Computed values

| compound | space group | system | theory | electron affinity [eV] |
|---|---|---|---|---|
| LiYS2 | I4_1/amd, tetragonal | (101) slab, 9.7 Å thick film | r²SCAN | 3.25 |
| bismuth(III) telluride (Bi2Te3) | - | nanosheet | r²SCAN | 4.15 |
| InAl4PAs4 | Cm, monoclinic | (010) slab, 4.0 Å thick film | r²SCAN | 3.58 |
| Cd3Hg2S3Se2 | C2, monoclinic | (100) slab, 9.4 Å thick film | HSEsol | 4.48 |
| K2PtSb2 | Cmcm, orthorhombic | (100) slab, 6.9 Å thick film | r²SCAN | 1.59 |
| Na2TlAs | P2_1/m, monoclinic | (010) slab, 11.3 Å thick film | HSE06 | 2.75 |
| YFBr2 | P6_3/mmc, hexagonal | nanosheet, 2-layer slab | HSE12s | 3.20 |
| lutetium pyrogermanate (Lu2Ge2O7) | C2/m, monoclinic | (110) slab, 10.7 Å thick film | r²SCAN+D3(BJ) | 2.87 |
| SiN2 | Pa-3 | (110) surface, 7.9 Å film | WC | 4.83 |
| KAuBr3 | C2/m, monoclinic | (100) slab, 16.2 Å thick film | PBEsol | 4.95 |
| Mo2RuTe4 | P-1, triclinic | (100) slab, 13.8 Å thick film | HSEsol | 4.30 |
| MgMnF4 | C2/c, monoclinic | (110) slab, 9.2 Å thick film | HISS | 1.74 |